Simulation summary

## Y5Bi4Te (I4/m)
r²SCAN+rVV10 results
volumetric mass density: 7.61 g/cm³
energy above the lowest-energy combination of other phases: 1 meV/atom
cohesive energy: 4.69 eV/atom
electronic DOS g(EF): 0.23 per eV per atom

## orthorhombic AlYC (Cmcm, #63)
r²SCAN results
volumetric mass density: 4.32 g/cm³
energy above the lowest-energy combination of other phases: 5 meV/atom
cohesive energy: 5.62 eV/atom
electronic DOS g(EF): 0.12 per eV per atom

## tetragonal BiGdSr (P4/nmm, #129)
r²SCAN+rVV10 results
volumetric mass density: 7.29 g/cm³
energy above the lowest-energy combination of other phases: 10 meV/atom
cohesive energy: 3.82 eV/atom
electronic DOS g(EF): 0.54 per eV per atom

## Nb2Pd5Pt5 (C2/m)
r²SCAN results
volumetric mass density: 15.26 g/cm³
energy above the lowest-energy combination of other phases: -7 meV/atom
cohesive energy: 5.63 eV/atom
electronic DOS g(EF): 0.49 per eV per atom

## rhombohedral Bi2GeTe4 (R-3m, #166)
vdW-DF-cx results
volumetric mass density: 7.50 g/cm³
energy above the lowest-energy combination of other phases: 4 meV/atom
observed: density 7.54 g/cm³ (hexagonal)

## Sc6OsSb2 (P-62m)
r²SCAN results
volumetric mass density: 5.79 g/cm³
energy above the lowest-energy combination of other phases: -12 meV/atom
cohesive energy: 4.91 eV/atom
electronic DOS g(EF): 0.83 per eV per atom

## chalcopyrite zinc germanium arsenide
r²SCAN+rVV10 results
volumetric mass density: 5.37 g/cm³
energy above the lowest-energy combination of other phases: -65 meV/atom
cohesive energy: 3.18 eV/atom
observed: density 5.26 g/cm³ (298 K, pycnometry)

## tetragonal GaZn2LiS4 (I-42m, #121)
r²SCAN results
volumetric mass density: 3.54 g/cm³
energy above the lowest-energy combination of other phases: 2 meV/atom
cohesive energy: 3.48 eV/atom